DFT results

We ran r2SCAN+rVV10 on Rb3AuCl6 (space group P21/c) and found that its occupation n_4p per Rb atom is 6.0, its occupied Rb 4p band center relative to the valence band maximum is -8.69 eV, its occupation n_5d per Au atom is 9.0, its occupied Au 5d band center relative to the valence band maximum is -3.67 eV, its occupation n_3p per Cl atom is 5.6 and its occupied Cl 3p band center relative to the valence band maximum is -1.35 eV.
We ran r2SCAN+rVV10 on SrCaRhZn intermetallic (space group No. 160) and found that its partial DOS of Sr 4d states at EF per eV and Sr atom is 0.77, its partial DOS of Ca 3d states at EF per eV and Ca atom is 0.47, its partial DOS of Rh 4d states at EF per eV and Rh atom is 0.56 and its partial DOS of Zn 3d states at EF per eV and Zn atom is 0.018.